DFT results

When AlBe4CuO6 (P6_3/mmc, hexagonal) is calculated with DFT-PBEsol, the K_0 is 205 GPa.